First-principles data

r2SCAN on r2SCAN+rVV10 geometries gives a surface Si atom (bonded to H and 3 N; 0.3 Å below the adsorbate-free surface's top heavy atom) beside reacted SiH3(NiPr2) (split into C6H14NSi (on N and Si), H (on Si) and 2 × H (on N)) on pristine β-Si$_{3}$N$_{4}$(0001) (coverage = 0.67/nm2) (remark: the surface is metastable, as it has a lower form; other products may be lower) a ground-state Bader charge of Si of 2.98 e and a Bader charge on core-ionised Si, counting the hole's positive charge of 2.74 e. r2SCAN meta-GGA predicts that interstitial C next to interstitial O in 4H-SiC (space group P63mc) (4H polytype, charge -2, on the C site with 4 Si at 1.88 to 1.90 Å) has a Bader partial charge q on one silicon atom lying 3.3 Å from the defect center of 2.76 e, a Bader partial charge q on one carbon atom lying 3.4 Å from the defect center of -2.76 e and a Bader partial charge q on one silicon atom lying 4.0 Å from the defect center of 2.77 e. r2SCAN on r2SCAN+rVV10 geometries predicts that a Si atom (bonded to 2 N and 2 C) of intact adsorbed SiMe2(NMe2)2 on bare Cu(100) slab (coverage = 0.99/nm2) (remark: the hole is probably overscreened in this small cell) has a Bader charge on core-ionised Si, counting the hole's positive charge of 2.32 e and a core-hole-induced increase in the adsorbate's Bader electron count (overestimates CT) of 0.42. r2SCAN meta-GGA predicts that the Si-La pair ($\mathrm{Si_{Al}}$–$\mathrm{La_{Al}}$) in alpha-aluminum oxide (space group R$\bar{3}$c) (charge +1, atom: Si with 6 O at 1.81 to 1.84 Å, part of the defect) has a ground-state Bader charge of Si of 3.21 e.